With GGA-PBEsol, we obtain for InSn₃ in Fm3̄m, No. 225 (+1.6% uniaxial strain along [111], other dimensions held) an average DOS within approximately ±0.2 eV of the Fermi level of 0.583 states/eV per atom, an E_strained − E_unstrained of 1.275 meV/atom and a uniaxial stress σ (positive in tension) of 0.829 GPa.
Calculations on β-NaFeO2-type ZnGeN₂ (+4.5% biaxial strain in the (001) plane, other dimensions held) with LDA yield a CBM effective mass of 0.15 m_0.
With AM05, we obtain for AuBr in I41/amd a CBM effective mass of 0.85 m_0.
Calculations on ZrSe₂ in P4₂/nmc, No. 137 with LDA yield an average volume per atom of 22.8 Å^3/atom.
With GGA-PBEsol, we obtain for Sr₂LaRuO₆ in R3̄, No. 148 a net magnetic moment μ of 0.30 μB per atom.
With GGA-PBE, we obtain for LiRuGa2 in Fm-3m a lowest zone-center optical phonon frequency (negative if imaginary) of 158.9 cm^-1.
Calculations on SnGeBi₂Te₅ in P1, No. 1 with GGA-PBEsol yield an average volume per atom of 32.3 Å^3/atom.
Calculations on PdSc₂SnO₆ in P6̄m2, No. 187 with GGA-PBEsol yield a ΔE_f of -2.14 eV per atom.
With GGA-PBEsol, we obtain for LaNiPS in P4/nmm, No. 129 a ΔE_f of -1.19 eV per atom.
With LDA, we obtain for LaYO₃ in P3̄m1, No. 164 (+2.4% biaxial strain in the (0001) plane) an average volume per atom of 14.4 Å^3/atom.
With MACE-MPA-0 (machine-learned potential), we obtain for ZrHfO₄ in P2/c, No. 13 an average volume per atom of 14.6 Å^3/atom.
Calculations on BaLa2ZrO6 in P21/c (-2% uniaxial strain along [010]) with GGA-PBEsol yield an E_strained − E_unstrained of 1.088 meV/atom and a uniaxial stress σ (positive in tension) of -0.982 GPa.